According to PBEsol ΔSCF on r²SCAN+rVV10 geometries, a surface Rh atom (bonded to 9 Rh, and to 2 C of the adsorbate; 0.2 Å above the adsorbate-free surface's top heavy atom) beside intact adsorbed dicobalt hexacarbonyl tert-butylacetylene on pristine rhodium (111) substrate (adsorbed at a surface density of 1.01 × 10¹⁴ per cm²) (remark: its lab check passed, but had no case like this; at best metastable, as a reacted form is lower) has a Rh 3d5/2 binding energy (referenced to the Fermi level, calibrated to one measured line) of 307.13 eV and a ΔBE(Rh 3d5/2) vs. the substrate peak of -0.09 eV.

According to ωB97X-D3(BJ), the reactant complex of the gas-phase protolysis HfI4 + CH3OH → Hf(CH3O)I3 + HI (singlet) has a r(Hf–I) of the scissile bond of 2.71 Å, a Mayer bond order of the Hf–I bond broken in the reaction of 1.03, a r(H–O) of the scissile bond of 0.97 Å, a Mayer bond order of the H–O bond broken in the reaction of 0.92, a r(Hf–O) for the bond made in the reaction of 2.29 Å and a Hf-O Mayer bond order (bond formed by the reaction) of 0.35.

According to r²SCAN+rVV10 with spin–orbit coupling, nickel adatom on free-standing single-layer 1T-HfSe2 (remark: the same atoms are lower as another defect; such values missed their lab check) has a charge-state transition level (+/0) referenced to the VBM of -0.10 eV, a charge-state transition level (+/0) under the CBM of 0.88 eV and a vacuum-aligned ε(+1/0) of -5.81 eV.

At the DD-RSH-CAM level, Ba_Ge in zinc-blende GeSi in F-43m (remark: not converged with the cell's size) shows a charge-state transition level (0/-) referenced to the VBM of 0.46 eV and a charge-state transition level (0/-) under the CBM of 0.55 eV.

At the DFT-HSE06 level, Mg on Si's site next to Sn on Si's site in alpha-quartz SiO2 in P3221 (net spin 1 μB at charge +1 and 0 μB at charge 0) (remark: it has rearranged away from the named sites; the same atoms are lower as another defect; such values missed their lab check) shows a structural relaxation energy of the q = +1 state from the atomic positions of the q = 0 state of 1.61 eV, a dimensionless Huang–Rhys coupling constant S for the defect relaxing in charge state +1 from its charge 0 geometry of 49, an effective phonon energy ħΩ in charge state +1, along the +1/0 configuration coordinate of 28 meV, a structural relaxation energy of the q = 0 state from the atomic positions of the q = +1 state of 1.93 eV, a dimensionless Huang–Rhys coupling constant S for the defect relaxing in charge state 0 from its charge +1 geometry of 48 and an effective phonon energy ħΩ in charge state 0, along the +1/0 configuration coordinate of 35 meV.

According to B2GP-PLYP-D3(BJ)//ωB97X-D3(BJ), the gas-phase DEA reaction CuHCl + e⁻ → CuCl⁻ + H (remark: not checked against measurements) has a 0 K thermochemical limit for the reaction of -0.49 eV.

According to LC-ωPBE-D3(BJ)/SMD//B3LYP-D4, the combined attack of H3PO4(aq) and H3O⁺(aq) that cleaves the Si–N bond in silicon nitride modeled as the cluster Si(NHSiH3)2F-NHSiH3 (associative alternative to the most favorable pathway found, 1 M etchant as a preformed complex, 3 added explicit waters) (remark: this method missed its lab check; ωB97M-V's Si-N barriers are far below those from measured etch rates) has an activation free energy at 25 °C (largest rise from the reactants or any earlier minimum) of 37.0 kJ mol⁻¹.

According to PBE0-D3(BJ)//ωB97X-D3(BJ), the gas-phase dissociative electron attachment e⁻ + CuCp(CNMe) → Cu(CNMe) + Cp⁻ (CNMe: methyl isocyanide) (remark: not checked against measurements) has a 0 K thermochemical limit for the reaction of 1.93 eV.